First-principles data

## double perovskite La2ZnPtO6, oxygen-site selenium (site 3 of 3), site fraction 1/24
r2SCAN0+SOC results
calculated widest gap near the Fermi level: 3.945 eV
calculated gap between filled and empty levels: 3.945 eV

## As2Se3 (C2/m), Te substituting for As (3-fold site), 12.5% Te
HSE06 results
calculated widest gap near the Fermi level: 0.501 eV
calculated gap between filled and empty levels: 0.000 eV
expt.: undoped As2Se3 (amorphous): optical gap 1.8 eV (300 K, optical absorption)

## 211 MAX phase Ta2AlC
MS-PBEl results
density of states within about 0.4 eV of the Fermi level: 0.304 states/eV per atom

## monoclinic MgSb2F8 (C2/m), 2D sheet, 1-layer-thick film
rVV10 results
hole mass (harmonic mean over directions): 3.284 m_e

## orthorhombic Fr2Ga3 (Fmmm), gallium-site zinc (5-fold site), site fraction 1/18
r2SCAN results
substitution energy: 0.36 eV

## cubic Ir6Al2B (Fm-3m)
PBEsol results
bulk modulus: 294 GPa

## CaAgF4 (I41/a), (110) surface, 8.1 Å film
HSE06 results
remark: doubtful: the cells may differ in a second way, such as a distortion that only some of them made, so their differences needn't come from the stated change
calculated band gap: 0.82 eV

## cubic PtBiSe(001) slab (P213), thickness t = 12.9 Å
HISS results
remark: doubtful: it includes the strain energy of another functional's geometry
surface energy: 0.38 J/m²

## TaS2 (R-3m), Ru substituting for Ta, 12.5% Ru
vdW-DF-cx results
density of states within about 0.4 eV of the Fermi level: 0.362 states/eV per atom

## orthorhombic FeIr2Rh (Pmm2)
MACE-MPA-0 (machine-learned potential) results
remark: not the ground state
volume: 13.9 Å³ per atom

## CuIn2Sb2 (P21/c), (001) surface, 5.6 Å film
PBEsol results
surface energy: 0.44 J/m²

## fluorite-type PtAl2 (Fm-3m), (311) surface, 14.2 Å film
LDA results
calculated band gap: 0.00 eV
expt.: bulk PtAl2 (Fm-3m): band gap 0 eV (a metal, no gap)

## tetragonal Ta3W (P4/mmm)
PBEsol results
elastic Debye temperature: 265.1 K

## Pt4Ni4Ga, (100) film, about 8 Å thick (on the ordered crystal's own axes), with Fe for the outermost Ni
PBEsol results
density of states within about 0.2 eV of the Fermi level: 1.024 states/eV per atom
spin polarisation near the Fermi level: -42.32 %
largest spin moment on one atom: 2.917 μB

## orthorhombic Cs4Ca2Cl4I3Br (Amm2)
AM05 results
calculated band gap: 4.48 eV

## trigonal AuCu5Sn6(11-20) slab (P-31m), thickness t = 3.6 Å
HISS results
remark: doubtful
density of states within about 0.2 eV of the Fermi level: 0.348 states/eV per atom

## BaIrAs2 (Cmcm), (001) surface, 4.5 Å film
PBEsol results
density of states within about 0.2 eV of the Fermi level: 0.486 states/eV per atom

## 2H-BaNiO3 (P63/mmc), Mo substituting for Ni, 1 in 6
PBEsol+DMFT results
largest lasting moment of a d shell in the paramagnet: 0.887 μB
largest instantaneous moment of a d shell: 1.324 μB

## CaSn2Se3 (C2/m), (010) surface, 12.7 Å film
HSE06 results
remark: doubtful: it includes the strain energy of another functional's geometry
surface energy: 0.34 J/m²

## orthorhombic LaLu2AlO6(010) slab (Pmn21), thickness t = 11.1 Å
PBEsol results
ionization potential: 4.75 eV

## L21 TiCu2Al, aluminum-site manganese, site fraction 1/8
PBEsol results
density of states within about 0.4 eV of the Fermi level: 0.482 states/eV per atom
spin polarisation near the Fermi level: -16.42 %
net spin moment of the cell: 3.69 μB
largest spin moment on one atom: 3.408 μB

## Sc3Ag2Ga4 (C2/m), (001) surface, 7.3 Å film
HSE06 results
work function: 4.26 eV

## rhombohedral Mn2Cr3AlSe8 (R-3m), selenium-site arsenic (next to 3 Cr and 1 Mn), site fraction 1/16
PBEsol+DMFT results
largest lasting moment of a d shell in the paramagnet: 4.756 μB
largest instantaneous moment of a d shell: 4.784 μB

## La5Ru3Ga2 (I213), Sn substituting for Ga, 1 in 8
SevenNet-0 (machine-learned potential) results
substitution energy: -0.22 eV

## rhombohedral Rh4As4Te3Se (R3)
SCAN0 results
calculated band gap: 1.78 eV

## monoclinic Sr6SeTe5 (C2/m), neutral tellurium vacancy defect (site 1 of 3), 36-atom supercell
HSE06 results
calculated widest gap near the Fermi level: 1.685 eV
net spin moment of the cell: 0.000 μB
largest spin moment on one atom: 0.000 μB

## tetragonal AgCu4 (I4/mmm)
LDA results
density of states within about 0.4 eV of the Fermi level: 0.280 states/eV per atom

## BeZnS2 (Pmn21)
GW (G0W0 from PBE) results
calculated band gap: 4.14 eV

## IrPd3Al4 (R3), neutral Ir vacancy, 32-atom cell
r2SCAN+SOC results
density of states within about 0.4 eV of the Fermi level: 0.350 states/eV per atom

## orthorhombic TaW6Mo (Cmmm), neutral tungsten vacancy defect (site 2 of 3), 32-atom supercell
r2SCAN+rVV10 results
density of states within about 0.4 eV of the Fermi level: 0.444 states/eV per atom

## trigonal Ti2AgAl3 (P3m1)
r2SCAN results
volume: 16.7 Å³ per atom

## cubic Rb2NaAlH6 (Fm-3m), neutral sodium vacancy defect, 40-atom supercell, referenced to the pure elements
PBEsol results
formation energy: 2.45 eV